Computed values

Compound	Case	Method	Remark	Result
amorphous InGaZnO4 (cooled at 3 K/ps)	Zn atom (bonded to 4 O; 3.82 Å from the defect) at an O vacancy holding two H (charge 0; as two H on metals; the missing O was bonded to 1 In, 1 Ga and 2 Zn; nearest metals Ga at 1.9 Å, Zn at 2.2 Å, In at 2.4 Å, Zn at 2.5 Å and Ga at 3.5 Å)	DFT (r2SCAN)	not checked against measurements; a learned potential made the glass; with the core hole its sign may differ	initial-state ΔBE(Zn 1s) vs. the Zn mean in the defect-free film 0.16 eV; initial-state ΔBE(Zn 1s) vs. the same atom without the defect 0.02 eV
amorphous SiO2 surface bearing 4.1 OH groups per nm²	(cyclopentadienyl)tris(dimethylamido)hafnium adsorbed on a full inhibitor layer of butanoic acid (bound by nPrCOOH + OH* → C4H7O2* + H2O; 3.4 per nm²), less one molecule per cell,, slab cell with a surface area of 1.45 nm²	transition-state theory on HSE06-D3(BJ)//r2SCAN+rVV10	not checked against measurements; one patch of a glass that a learned potential made; the slab has a lower form; with estimated vibrations	Arrhenius activation energy of molecular desorption at 250 °C 1.09 eV; log10(k_des/s⁻¹) for molecular desorption at 150 °C 6.1; log10(k_des/s⁻¹) for molecular desorption at 250 °C 8.6; log10(k_des/s⁻¹) for molecular desorption at 350 °C 10.3
unpassivated Ru(0001) surface	reaction C5H5* → C5H4* + H* (ligand's decomposition on a metal; following CpH → C5H5* + H), lateral cell area of 1.01 nm²	transition-state theory on RPBE//r2SCAN+rVV10	-	common logarithm of the reaction rate constant over the barrier (s⁻¹) at T = 100 °C 2.0; common logarithm of the reaction rate constant over the barrier (s⁻¹) at T = 200 °C 4.3; common logarithm of the reaction rate constant over the barrier (s⁻¹) at T = 300 °C 5.9; common logarithm of the reaction rate constant over the barrier (s⁻¹) at T = 400 °C 6.9
m-hafnium oxide	F interstitial paired with the H interstitial (F_i–H_i), charge -1, spin 1/2, about C1 symmetry, nucleus: Hf with 7 O at 2.08 to 2.27 Å and 1 H at 2.42 Å, with the most spin	r2SCAN on HSE06 geometries	hardly checked against measurements for such a metal; this charge is never the stable one; the orbital term is left out, and may be large; the isotropic part lacks core polarization	isotropic hyperfine coupling constant of ¹⁷⁷Hf -21.0 MHz; axial part (A∥ − A_iso)/2 of the ¹⁷⁷Hf hyperfine tensor 4.34 MHz
C2H2 adsorbed on bare Si(100), with buckled dimers (p(2×2))	coverage 0.85 per nm², intact	RPBE-D3//r2SCAN+rVV10	the same calculation in r2SCAN+rVV10 missed its lab check	electronic adsorption energy ΔE_ads, exothermic negative -2.53 eV